Computed values

r²SCAN run on BaPd2Sn in Pnma, orthorhombic finished: shear elastic modulus = 17 GPa, elastic modulus (E) = 46 GPa